First-principles data

bixbyite In2O3, substitutional sodium on the indium site (Na_In), charge -1, spin 1/2, on the In site with 6 O at a mean 2.18 Å, about C1 symmetry, nucleus: In with 6 O at 2.13 to 2.25 Å, 2.22 Å from the atom with the most spin by DD-PBE0 on HSE06 geometries (remark: this charge is never the stable one; the isotropic part lacks core polarization) -> Fermi contact hyperfine parameter a of ¹¹⁵In -70.7 MHz, ¹¹⁵In dipolar hyperfine coupling T (A∥ = A_iso + 2T) -2.47 MHz
InGaZnO4 (P2/m, no. 10), pair made of a missing indium atom and substitutional hafnium on the indium site (V_In–Hf_In), Ga and Zn ordered in rows, charge -1, spin 1/2, on the In site with 6 O at a mean 2.19 Å and the In site with 6 O at a mean 2.19 Å, about C1 symmetry, nucleus: In with 6 O at 2.09 to 2.27 Å, 2.23 Å from the atom with the most spin by PBEsol on HSE06 geometries (remark: the isotropic part lacks core polarization) -> Fermi contact hyperfine parameter a of ¹¹⁵In -83.9 MHz, ¹¹⁵In dipolar hyperfine coupling T (A∥ = A_iso + 2T) -1.69 MHz